Simulation summary

| Crystal | Method | Remark | Single-path rate of adatom descent at the step via atomic exchange at 25 °C [s⁻¹] | Single-path rate of adatom descent at the step via atomic exchange at 100 °C [s⁻¹] | Single-path rate of adatom descent at the step via atomic exchange at 250 °C [s⁻¹] | Single-path rate of adatom descent at the step via atomic exchange at 400 °C [s⁻¹] |
|---|---|---|---|---|---|---|
| isolated In atom adsorbed at the B-type ledge of Rh(111) (triangular microfacet geometry) | transition-state theory on r2SCAN+rVV10 with PBEsol's prefactor | this method missed its lab check on barriers; the slab's magnetism may be an artefact; the prefactor is assumed, and may be tenfold off | 58 | 6900 | 1.6e+06 | 3.3e+07 |
| a single Mn adatom at a close-packed step of Pt(100) | transition-state theory on RPBE with r2SCAN+rVV10's prefactor | the same calculation in r2SCAN+rVV10 missed its lab check on barriers; the prefactor is assumed, and may be tenfold off | 19 | 3600 | 1.4e+06 | 3.9e+07 |